Simulation summary

formula	space group	case	functional	remark	result
In₂PBi	R3m, no. 160	-	PBEsol	-	D(E) averaged from about 0.2 eV below to about 0.2 eV above EF 0.167 states/eV per atom; average band velocity magnitude at EF 3.939 10⁵ m/s
Ag	Fm-3m	-	LDA	-	D(E) averaged from about 0.2 eV below to about 0.2 eV above EF 0.256 states/eV per atom; average band velocity magnitude at EF 14.46 10⁵ m/s
LaCeH₆	R3̄m, no. 166	-3.6% isotropic strain within the (112̄0) plane	PBEsol	doubtful	D(E) averaged from about 0.2 eV below to about 0.2 eV above EF 0.888 states/eV per atom
In3PSb2	I4/mmm	-	LDA	-	D(E) averaged from about 0.2 eV below to about 0.2 eV above EF 0.621 states/eV per atom
dinickel phosphide (Ni₂P)	Fm3̄m, no. 225	-	PW91	-	D(E) averaged from about 0.2 eV below to about 0.2 eV above EF 0.796 states/eV per atom; average band velocity magnitude at EF 4.610 10⁵ m/s
ordered MnSe₀.₂₅Te₀.₇₅	P6̄m2, no. 187	-	AM05	not the ground state	D(E) averaged from about 0.2 eV below to about 0.2 eV above EF 0.879 states/eV per atom; spin polarisation of the electronic states near the Fermi level -26.13 %; maximum spin magnetic moment on a single atom 3.603 Bohr magnetons
TaVMoC₂	R3m, no. 160	+4.5% strain along [11̄00], no Poisson relaxation	PBE	-	D(E) averaged from about 0.2 eV below to about 0.2 eV above EF 0.691 states/eV per atom; total energy per atom referenced to zero strain 29.29 meV per atom; σ_uniaxial (tensile > 0) 17.29 GPa
ZrTiNbN₃	Imm2, no. 44	-	PBEsol	-	D(E) averaged from about 0.2 eV below to about 0.2 eV above EF 0.391 states/eV per atom